Simulation summary

body-centered tetragonal zinc oxide, +2.4% uniaxial strain along [001] by rigid-ion Morse (force field) => energy difference ΔE with respect to the unstrained lattice 2.074 meV per atom, uniaxial normal stress (compression negative) 2.262 GPa
CaHgI2 (space group R-3m), +1.5% biaxial strain in the (11-20) plane by r²SCAN => energy difference ΔE with respect to the unstrained lattice 0.975 meV per atom, ⟨σ∥⟩ (tension positive) 0.235 GPa
Pd3Si2 (space group R-3m), +2.4% biaxial strain in the (0001) plane by MACE-MPA-0 (machine-learned potential) => energy difference ΔE with respect to the unstrained lattice 6.534 meV per atom, ⟨σ∥⟩ (tension positive) 2.782 GPa
Ge5SSeTe3 (space group Cm), +1% biaxial strain in the (001) plane by GGA-PBEsol => energy difference ΔE with respect to the unstrained lattice 1.099 meV per atom, ⟨σ∥⟩ (tension positive) 0.726 GPa